PBE run on beta-Ag2Te [P21/c], (001) surface, 3.9 Å film finished: mean nearest-neighbor separation = 2.717 Å, height difference between the highest and lowest nuclei in the film = 2.542 Å, shortest interatomic distance = 2.662 Å
PBE run on NbP(110) [I4₁md], 3.5 Å thin film finished: mean nearest-neighbor separation = 2.463 Å, height difference between the highest and lowest nuclei in the film = 2.793 Å, shortest interatomic distance = 2.441 Å
PBEsol run on Ta₂CN(112̄0) [P3m1], 6.5 Å thin film finished: mean nearest-neighbor separation = 1.996 Å, height difference between the highest and lowest nuclei in the film = 4.988 Å, shortest interatomic distance = 1.945 Å
PBE run on PbSnSTe(112̄0) [R3m], 8.8 Å thin film finished: mean nearest-neighbor separation = 2.768 Å, height difference between the highest and lowest nuclei in the film = 6.879 Å, shortest interatomic distance = 2.633 Å
r2SCAN run on wurtzite InSb [P63mc], (11-20) surface, 6.9 Å film finished: mean nearest-neighbor separation = 2.825 Å, height difference between the highest and lowest nuclei in the film = 5.134 Å, shortest interatomic distance = 2.806 Å
PBE run on AgTlSe(010) [Pnma], 7.0 Å thin film finished: mean nearest-neighbor separation = 2.729 Å, height difference between the highest and lowest nuclei in the film = 5.347 Å, shortest interatomic distance = 2.494 Å
PBE run on FeB-type TiSi(100) [Pnma], 6.5 Å thin film finished: mean nearest-neighbor separation = 2.448 Å, height difference between the highest and lowest nuclei in the film = 4.846 Å, shortest interatomic distance = 2.380 Å
PBEsol run on ordered Ge₀.₅Si₀.₅O₂(010) [Pc], 10.2 Å thin film finished: mean nearest-neighbor separation = 1.647 Å, height difference between the highest and lowest nuclei in the film = 6.885 Å, shortest interatomic distance = 1.601 Å
PBE+D3(BJ) run on SnPtS2Se2 [P2/m], sheet, 2 layers finished: mean nearest-neighbor separation = 2.474 Å, z_max − z_min of the atomic positions = 8.318 Å, mean interlayer d-spacing = 5.439 Å
PBE+D3(BJ) run on W₃S₄Se₂ [Cm], two-dimensional structure, 2-layer stack finished: mean nearest-neighbor separation = 2.436 Å, z_max − z_min of the atomic positions = 9.502 Å, mean interlayer d-spacing = 6.185 Å
PBE run on ordered Ta₀.₄Nb₀.₆N(010) [Amm2], 22.2 Å thin film finished: mean nearest-neighbor separation = 2.199 Å, height difference between the highest and lowest nuclei in the film = 20.51 Å, shortest interatomic distance = 2.054 Å
PBE run on InGaAsSb [R3m], (11-20) surface, 8.8 Å film finished: mean nearest-neighbor separation = 2.603 Å, height difference between the highest and lowest nuclei in the film = 7.751 Å, shortest interatomic distance = 2.503 Å
PBE run on NiO [Fm-3m], (001) surface, 6.3 Å film (remark: not the ground state) finished: mean nearest-neighbor separation = 2.074 Å, height difference between the highest and lowest nuclei in the film = 4.233 Å, shortest interatomic distance = 2.041 Å
PBE run on RuMnO₄(010) [Cmmm], 9.6 Å thin film (remark: doubtful) finished: mean nearest-neighbor separation = 1.903 Å, height difference between the highest and lowest nuclei in the film = 8.903 Å, shortest interatomic distance = 1.847 Å
PBEsol run on A15 Ta(001), 3.3 Å thin film finished: mean nearest-neighbor separation = 2.540 Å, height difference between the highest and lowest nuclei in the film = 2.416 Å, shortest interatomic distance = 2.416 Å
PBE run on Ca₂PbO₄(010) [Pbam], 5.0 Å thin film finished: mean nearest-neighbor separation = 2.194 Å, height difference between the highest and lowest nuclei in the film = 3.689 Å, shortest interatomic distance = 2.155 Å
PBEsol run on AlCu [P4/mmm], (110) surface, 5.9 Å film finished: mean nearest-neighbor separation = 2.559 Å, height difference between the highest and lowest nuclei in the film = 4.111 Å, shortest interatomic distance = 2.524 Å
r2SCAN run on SrMgSe2 [P4/mmm], (110) surface, 11.8 Å film finished: mean nearest-neighbor separation = 2.802 Å, height difference between the highest and lowest nuclei in the film = 9.260 Å, shortest interatomic distance = 2.610 Å
PBEsol run on Si2CGe [R3m], (11-20) surface, 3.5 Å film finished: mean nearest-neighbor separation = 1.937 Å, height difference between the highest and lowest nuclei in the film = 2.730 Å, shortest interatomic distance = 1.813 Å
PBE run on TiMoC [P3m1], (11-20) surface, 6.0 Å film finished: mean nearest-neighbor separation = 2.048 Å, height difference between the highest and lowest nuclei in the film = 4.529 Å, shortest interatomic distance = 1.976 Å
LDA run on Sr₂CaF₆(112̄0) [P3̄m1], 5.9 Å thin film finished: mean nearest-neighbor separation = 2.322 Å, height difference between the highest and lowest nuclei in the film = 3.966 Å, shortest interatomic distance = 2.219 Å
PBEsol run on bcc Au(111), 13.1 Å thin film finished: mean nearest-neighbor separation = 2.736 Å, height difference between the highest and lowest nuclei in the film = 11.72 Å, shortest interatomic distance = 2.682 Å
PBEsol run on Hf₂CoCuGe₂(112̄0) [R3m], 4.1 Å thin film finished: mean nearest-neighbor separation = 2.395 Å, height difference between the highest and lowest nuclei in the film = 2.613 Å, shortest interatomic distance = 2.272 Å
PBEsol run on RuPb₂(100) [P4₂/mnm], 10.1 Å thin film finished: mean nearest-neighbor separation = 2.662 Å, height difference between the highest and lowest nuclei in the film = 7.840 Å, shortest interatomic distance = 2.608 Å